Simulation summary

oxygen interstitial in an amorphous HfO2 capacitor stack with Ru(0001) electrodes, 3.0 angstrom from the electrode's outer atomic plane at interface no. 1, 10.5×10¹³ per square centimetre
functional: HSE
remark: one site in one model; includes another atom's leaving its site; run without spin
number of Bader electrons that the electrode gains from the defect: -0.94
length of the O atom's shortest bond, to Hf: 1.910 Å
Bader charge of the O atom: -1.27 e

GaN(10-10), with one F on each top Ga and one H on each top N, Cl atom (in Cl2MoO2; bonded to Mo; one of 2 alike) of reacted MoO2Cl2 (turned into Cl2FMoO2 (with F from the slab, on F and Ga)), surface coverage 1.01 nm⁻²
functional: r2SCAN+rVV10
remark: other products may be lower
bond length Cl-Mo: 2.36 Å
height above the adsorbate-free surface's top heavy atom: 1.4 Å

(111)-oriented germanium in which every top surface atom carries one F atom, etch step (*Ge)GeF3 + H2O(g) → *GeH + GeF3(OH)(g) (H2O breaking the last Ge-Ge back bond; once the site has reacted with 2 F2), lateral cell size: 1.25 nm²
functional: RPBE//r2SCAN+rVV10
remark: not checked against measurements; an adsorbed atom starts beneath the surface; may include the relief of strain in an etched pit; other bonds change too
reaction energy (from the separated reactants to the separated products): -0.62 eV
reaction energy (from the separated reactants to the adsorbed products, before desorption): -0.36 eV
desorption energy of the gaseous product: -0.25 eV

attack of HF on SiF3-OAl(OH)2(H2O) (a cluster representing aluminum silicate) that breaks the Si–O bond in water, 3 extra explicit H2O, [etchant] = 1 M, associative pathway
functional: B3LYP-D4/C-PCM
remark: this method missed its lab check; the metal has fewer neighbors than in many solids, so may react far more easily than its film; the metal may hold too few waters; forms with a further bridge, which can be much lower, were left out
Gibbs energy rise at 25 °C (between the two points that set ωB97M-V's barrier): 40.2 kJ/mol

zircon (ZrSiO4), Pd_i, at the energy minimum of the migration path
functional: GGA-PBEsol
remark: a rival form or path lies close; not checked against measurements
relaxation volume (charge 0): 10.3 Å³

CH3CH(CH3)O(ads) on Co(0001)
functional: RPBE//rev-vdW-DF2
remark: the same calculation in rev-vdW-DF2 missed its lab check
formation energy (against CH4(g), H2O(g) and H2(g)): 2.54 eV

GaP, Ga_P, charge +1, spin 3/2, about Td symmetry, nucleus: P with 4 Ga at 2.34 to 2.37 Å, 3.88 Å from the atom with the most spin, mean of 12 alike
functional: HSE
remark: the ground state is unsure
net spin on the atom (in its Voronoi cell): 0.058 electrons
net s spin on the atom (in its PAW sphere): 0.003 electrons
net p spin on the atom (in its PAW sphere): 0.032 electrons
net d spin on the atom (in its PAW sphere): 0.002 electrons

interstitially incorporated W in amorphous W50Si20N30, relaxed from the largest voids, site-averaged
functional: RPBE on r2SCAN geometries
remark: the same calculation in r2SCAN missed its lab check; a learned potential made the glass; other atoms move most in some hops; single hops understate the barrier to diffusion
barrier of the easiest single hop: 1.63 eV